DFT results

orthorhombic CNb (Immm); DFT (r2SCAN); bulk modulus: 312 GPa; vs observed: CNb (NaCl type, Fm-3m): bulk modulus 311 GPa